Calculated properties

compound, symmetry, functional, average electron effective mass [m_e]
SrCaSb, I4/mmm, TASK, 0.75